Simulation summary

Ti3B2C2 [R-3m, no. 166] / r2SCAN meta-GGA / electrical resistivity at 300 K: 9.2 μΩ-cm